DFT results

| Compound | Symmetry | Theory | Result |
|---|---|---|---|
| V-phase AlSc2Si2 | - | r2SCAN+rVV10 | hyperbolic bandwidth 0.00 eV; C* value in CIELAB colour space 3; CIELAB lightness 78; a* (CIE 1976 L*a*b*) -1; CIE b* -3; minimum plasma frequency over polarization directions 3.34 eV |
| Ta8Al | I4/mmm | r2SCAN+D4 | hyperbolic bandwidth 0.00 eV; C* value in CIELAB colour space 9; CIELAB lightness 81; a* (CIE 1976 L*a*b*) -1; CIE b* 9; minimum plasma frequency over polarization directions 3.66 eV |
| Nb6SiC3 | P21/m, No. 11 | DFT (r2SCAN) | hyperbolic bandwidth 0.00 eV; C* value in CIELAB colour space 4; CIELAB lightness 78; a* (CIE 1976 L*a*b*) -1; CIE b* 4; minimum plasma frequency over polarization directions 2.05 eV |
| Mn7C3 | Pnma, No. 62 | DFT (r2SCAN) | hyperbolic bandwidth 0.00 eV; C* value in CIELAB colour space 1; CIELAB lightness 76.6; a* (CIE 1976 L*a*b*) -1; CIE b* 1; minimum plasma frequency over polarization directions 1.12 eV |
| ScFe2 | Fd-3m | DFT (r2SCAN) | hyperbolic bandwidth 0.00 eV; C* value in CIELAB colour space 6; CIELAB lightness 81; a* (CIE 1976 L*a*b*) 3; CIE b* 6; minimum plasma frequency over polarization directions 3.59 eV |
| PtRb2Sb | Cmcm, No. 63 | DFT (r2SCAN) | hyperbolic bandwidth 0.46 eV; C* value in CIELAB colour space 7; CIELAB lightness 58; a* (CIE 1976 L*a*b*) -2; CIE b* -7; minimum plasma frequency over polarization directions 0.42 eV |
| Mn3As | Cmcm, No. 63 | DFT (r2SCAN) | hyperbolic bandwidth 0.00 eV; C* value in CIELAB colour space 5; CIELAB lightness 74; a* (CIE 1976 L*a*b*) -2; CIE b* 4; minimum plasma frequency over polarization directions 0.61 eV |
| Pd3Te | I-4, No. 82 | DFT (r2SCAN) | hyperbolic bandwidth 0.00 eV; C* value in CIELAB colour space 4; CIELAB lightness 76; a* (CIE 1976 L*a*b*) 3; CIE b* 3; minimum plasma frequency over polarization directions 1.83 eV |
| CaMg4Zn | Pmma | DFT (r2SCAN) | hyperbolic bandwidth 0.00 eV; C* value in CIELAB colour space 1; CIELAB lightness 91; a* (CIE 1976 L*a*b*) -1; CIE b* 0.0; minimum plasma frequency over polarization directions 3.78 eV |
| Sn3In | I4/mmm, No. 139 | DFT (r2SCAN) | hyperbolic bandwidth 0.00 eV; C* value in CIELAB colour space 2; CIELAB lightness 94; a* (CIE 1976 L*a*b*) -2; CIE b* -1; minimum plasma frequency over polarization directions 10.05 eV |
| AgIrNd2 | P21/m, No. 11 | DFT (r2SCAN) | hyperbolic bandwidth 0.00 eV; C* value in CIELAB colour space 2; CIELAB lightness 76; a* (CIE 1976 L*a*b*) -1; CIE b* -2; minimum plasma frequency over polarization directions 3.39 eV |
| BaGe | Cmcm, No. 63 | DFT (r2SCAN) | hyperbolic bandwidth 0.00 eV; C* value in CIELAB colour space 4; CIELAB lightness 70; a* (CIE 1976 L*a*b*) 1; CIE b* -4; minimum plasma frequency over polarization directions 0.84 eV |
| PtSc2Ge | P21/m, No. 11 | DFT (r2SCAN) | hyperbolic bandwidth 0.00 eV; C* value in CIELAB colour space 8; CIELAB lightness 77; a* (CIE 1976 L*a*b*) -1; CIE b* 7; minimum plasma frequency over polarization directions 0.81 eV |
| Ca3Cu2Ge3 | Cmcm | DFT (r2SCAN) | hyperbolic bandwidth 0.00 eV; C* value in CIELAB colour space 3; CIELAB lightness 74; a* (CIE 1976 L*a*b*) 2; CIE b* -2; minimum plasma frequency over polarization directions 2.79 eV |
| PdTe5 | P2/m, No. 10 | DFT (r2SCAN) | hyperbolic bandwidth 0.11 eV; C* value in CIELAB colour space 2; CIELAB lightness 87; a* (CIE 1976 L*a*b*) 2; CIE b* 1; minimum plasma frequency over polarization directions 2.03 eV |
| Sn2CuCoZr2 | P3m1, No. 156 | DFT (r2SCAN) | hyperbolic bandwidth 0.00 eV; C* value in CIELAB colour space 2; CIELAB lightness 75.6; a* (CIE 1976 L*a*b*) 0.00; CIE b* 2; solar-weighted absorptance of a planar surface 49 % |
| Ta7Mo | P4/mmm | r2SCAN+rVV10 | hyperbolic bandwidth 0.00 eV; C* value in CIELAB colour space 3; CIELAB lightness 73; a* (CIE 1976 L*a*b*) 3; CIE b* -1; minimum plasma frequency over polarization directions 6.64 eV |
| IrFe3 | Fm-3m, No. 225 | DFT (r2SCAN) | hyperbolic bandwidth 0.00 eV; C* value in CIELAB colour space 8; CIELAB lightness 80; a* (CIE 1976 L*a*b*) -2; CIE b* 8; minimum plasma frequency over polarization directions 5.56 eV |
| Bi3Se4 | R-3m, No. 166 | r2SCAN+D4 | hyperbolic bandwidth 0.18 eV; C* value in CIELAB colour space 8; CIELAB lightness 77; a* (CIE 1976 L*a*b*) -4; CIE b* -7; minimum plasma frequency over polarization directions 1.64 eV |
| WTa3 | Immm, No. 71 | DFT (r2SCAN) | hyperbolic bandwidth 0.00 eV; C* value in CIELAB colour space 1; CIELAB lightness 75; a* (CIE 1976 L*a*b*) 1; CIE b* 0.0; minimum plasma frequency over polarization directions 5.70 eV |
| SnZnPr | P63/mmc, No. 194 | DFT (r2SCAN) | hyperbolic bandwidth 0.05 eV; C* value in CIELAB colour space 4; CIELAB lightness 75; a* (CIE 1976 L*a*b*) 3; CIE b* -2; minimum plasma frequency over polarization directions 1.39 eV |
| Ta4CN3 | Pm-3m, No. 221 | DFT (r2SCAN) | hyperbolic bandwidth 0.00 eV; C* value in CIELAB colour space 6; CIELAB lightness 96; a* (CIE 1976 L*a*b*) -2; CIE b* 5; minimum plasma frequency over polarization directions 9.65 eV |
| InNi5As | P4/mmm, No. 123 | DFT (r2SCAN) | hyperbolic bandwidth 0.00 eV; C* value in CIELAB colour space 8; CIELAB lightness 82; a* (CIE 1976 L*a*b*) 0.00; CIE b* 8; minimum plasma frequency over polarization directions 2.66 eV |
| Na3Cd11 | Immm | r2SCAN+rVV10 | hyperbolic bandwidth 0.00 eV; C* value in CIELAB colour space 2; CIELAB lightness 90; a* (CIE 1976 L*a*b*) 0.00; CIE b* 2; minimum plasma frequency over polarization directions 4.67 eV |
| ZnTi2N | Cmcm, No. 63 | r2SCAN+rVV10 | hyperbolic bandwidth 0.00 eV; C* value in CIELAB colour space 3; CIELAB lightness 78; a* (CIE 1976 L*a*b*) -1; CIE b* 3; minimum plasma frequency over polarization directions 2.49 eV |
| Ta3HfSi2 | Fmm2, No. 42 | DFT (r2SCAN) | hyperbolic bandwidth 0.00 eV; C* value in CIELAB colour space 1; CIELAB lightness 76.5; a* (CIE 1976 L*a*b*) 1; CIE b* 1; minimum plasma frequency over polarization directions 2.91 eV |
| Sn2Zr | Fddd, No. 70 | r2SCAN+rVV10 | hyperbolic bandwidth 0.00 eV; C* value in CIELAB colour space 2; CIELAB lightness 78; a* (CIE 1976 L*a*b*) 0.00; CIE b* -2; minimum plasma frequency over polarization directions 4.55 eV |
| AlTl2Ca7O2 | Cmmm, No. 65 | DFT (r2SCAN) | hyperbolic bandwidth 0.21 eV; C* value in CIELAB colour space 10; CIELAB lightness 71; a* (CIE 1976 L*a*b*) 8; CIE b* -6; minimum plasma frequency over polarization directions 1.58 eV |
| Zn6Sr2Si3 | P-62m, No. 189 | DFT (r2SCAN) | hyperbolic bandwidth 0.08 eV; C* value in CIELAB colour space 5; CIELAB lightness 77; a* (CIE 1976 L*a*b*) 1; CIE b* -5; minimum plasma frequency over polarization directions 2.07 eV |
| W3Ta13 | Amm2, No. 38 | r2SCAN+rVV10 | hyperbolic bandwidth 0.00 eV; C* value in CIELAB colour space 2; CIELAB lightness 73; a* (CIE 1976 L*a*b*) 1; CIE b* -1; minimum plasma frequency over polarization directions 7.33 eV |
| Sn3Zr5 | P63/mcm, No. 193 | r2SCAN+rVV10 | hyperbolic bandwidth 0.00 eV; C* value in CIELAB colour space 7; CIELAB lightness 77; a* (CIE 1976 L*a*b*) -2; CIE b* 7; minimum plasma frequency over polarization directions 2.11 eV |
| AlPt2Pa | Fm-3m, No. 225 | DFT (r2SCAN) | hyperbolic bandwidth 0.00 eV; C* value in CIELAB colour space 8; CIELAB lightness 78.6; a* (CIE 1976 L*a*b*) 1; CIE b* 8; minimum plasma frequency over polarization directions 4.81 eV |